Calculations on a single NH3 molecule on suspended graphene with a one-ring hexavacancy whose 6 edge carbons are substituted by oxygen (at the transition state for passing through) with r2SCAN+rVV10 yield a 7th largest harmonic eigenfrequency of the guest with the host lattice fixed of 327 cm-1, a 8th largest harmonic eigenfrequency of the guest with the host lattice fixed of 324 cm-1, a 9th largest harmonic eigenfrequency of the guest with the host lattice fixed of 204 cm-1, a 10th largest harmonic eigenfrequency of the guest with the host lattice fixed of 192 cm-1, a 11th largest harmonic eigenfrequency of the guest with the host lattice fixed of 167 cm-1 and an imaginary wavenumber of the unstable mode along the path with the membrane kept stationary of 113 cm-1. With r2SCAN+rVV10, we obtain for one CO2 molecule on free-standing monolayer h-BN with a four-atom hole (one N and its three neighbours) whose 6 rim atoms are replaced by O (at the transition state for passing through) a highest harmonic vibrational frequency of the guest (sheet fixed) of 2450 cm-1, a 2nd highest harmonic vibrational frequency of the guest (sheet fixed) of 1364 cm-1, a harmonic wavenumber ν̃ of the 3rd highest guest mode (rigid sheet) of 643 cm-1, a 4th largest harmonic eigenfrequency of the guest with the host lattice fixed of 641 cm-1, a 5th largest harmonic eigenfrequency of the guest with the host lattice fixed of 262 cm-1 and a 6th largest harmonic eigenfrequency of the guest with the host lattice fixed of 252 cm-1.